Simulation summary

We ran HSE on the (100) surface plane of copper arsenate (Cu3(AsO4)2) (P-1, triclinic) (top layer a half layer of Cu, then O, O, Cu, O and As, from the bulk band edges) and found that its electron affinity is 4.29 eV. When the (010) surface plane of BaZrSi2O7 (P2_1/c, monoclinic) (top layer Zr, then Ba, from the bulk band edges) is calculated with r²SCAN, the electron affinity is -0.19 eV. When the (100) surface plane of CuIn2AsTe2 (I-4m2, tetragonal) (top layer CuIn2AsTe2, then CuIn2AsTe2, from the bulk band edges) is calculated with HSE, the electron affinity is 4.43 eV. When the (101) surface plane of KNaEuNbO5 (P4/nmm, tetragonal) (top layer a half layer of Na, then 2 O, from the bulk band edges) is calculated with r²SCAN, the electron affinity is 3.43 eV. We ran r2SCAN+U on the (31-2) surface plane of Mg4NiO5 (C2/m, monoclinic) (top layer Mg4NiO5, then Mg4NiO5, from the bulk band edges) and found that its electron affinity is 0.94 eV. When the (100) surface plane of ordered Cd0.2Zn0.8Se (I-4m2, tetragonal) (top layer CdZn4Se5, then CdZn4Se5, from the bulk band edges) is calculated with HSE, the electron affinity is 4.14 eV. When the (001) surface plane of wolframite-type indium niobate (top layer O, then O and InNb, from the bulk band edges) is calculated with r²SCAN, the electron affinity is 3.61 eV. We ran r²SCAN on the (110) surface plane of Ba2Hf3O8 (C2/m, monoclinic) (top layer O, then O and Ba, from the bulk band edges) and found that its electron affinity is 0.81 eV. We ran HSE on the (001) surface plane of vanadium pentafluoride (VF5) (Pnma, orthorhombic) (top layer a half layer of F, then F, from the bulk band edges) and found that its electron affinity is 7.24 eV. We ran HSE on the (010) surface plane of orthorhombic perovskite calcium titanate (top layer O, then Ti, from the bulk band edges) and found that its electron affinity is 3.71 eV. When the (110) surface plane of ZnIn2SnP4 (I-42m, tetragonal) (top layer P, then 2 In, from the bulk band edges) is calculated with HSE, the electron affinity is 4.03 eV. When the (100) surface plane of CsPO2S (P-1, triclinic) (top layer O, then CsS, from the bulk band edges) is calculated with HSE, the electron affinity is 1.03 eV. When the (001) surface of BaRe2O8·H2O (P-1) (ending in O over O, O and Re, from the bulk band edges) is calculated with HSE, the electron affinity is 2.95 eV. When the (0001) surface of Cs2NaAl3F12 (R-3m) (ending in half a plane of Na over Cs, from the bulk band edges) is calculated with HSE, the electron affinity is -1.25 eV. We ran HSE on the (10-1) surface of BaMn3(P2O7)2 (P21/c) (ending in half a plane of O over Mn, half a plane of O, half a plane of O, P, half a plane of O and O, from the bulk band edges) and found that its electron affinity is 1.41 eV. We ran r²SCAN on the (10-11) surface plane of Ba4TiRu3O12 (R-3m, rhombohedral) (top layer Ti, then Ba, from the bulk band edges) and found that its electron affinity is 2.99 eV. We ran HSE on the (110) surface of Ba2ZnWO6 (Fm-3m) (ending in 2 O over Ba2ZnWO2, from the bulk band edges) and found that its electron affinity is 2.58 eV. We ran r²SCAN on the (130) surface plane of Sr2ZnHfS5 (Cmc2_1, orthorhombic) (top layer S, then S and S, from the bulk band edges) and found that its electron affinity is 4.43 eV. We ran HSE on the (010) surface plane of GaAlSe3 (Cc, monoclinic) (top layer a half layer of Ga2Se2, then AlSe2, from the bulk band edges) and found that its electron affinity is 4.16 eV. We ran r²SCAN on the (010) surface of beta-Zn2V2O7 (C2/m) (ending in Zn over 2 O, from the bulk band edges) and found that its electron affinity is 5.10 eV. When the (001) surface of La2Ni2O5 (C2/c) (ending in half a plane of O over half a plane of O and 2 Ni, from the bulk band edges) is calculated with r2SCAN+U, the electron affinity is 2.79 eV. We ran r2SCAN+rVV10 on the (110) surface plane of Ag3InAl2Se6 (I-4, tetragonal) (top layer 3 Se, then Ag3In2Al, from the bulk band edges) and found that its electron affinity is 4.64 eV. We ran r²SCAN on the (11-2) surface plane of ordered Hf0.75Zr0.25O2 (P-1, triclinic) (top layer 2 O, then 2 O and 2 O, from the bulk band edges) and found that its electron affinity is 2.75 eV. We ran r²SCAN on the (110) surface plane of Ba4AgAuO6 (Cmcm, orthorhombic) (top layer Ag, then O and 2 Ba, from the bulk band edges) and found that its electron affinity is 1.33 eV.